compound & space group & theory & result \\
\hline
Ti2Ge & Fmmm, No. 69 & PBEsol+DMFT & maximum dynamically screened moment of a d shell in the paramagnetic state 0.246 Bohr magnetons; highest instantaneous on-site magnetic moment of the d electrons 1.667 Bohr magnetons; QP mass enhancement 1.238 \\
GaCu2Ca3 & P4/mmm, No. 123 & r²SCAN & cell volume per atom 23 A^3/atom \\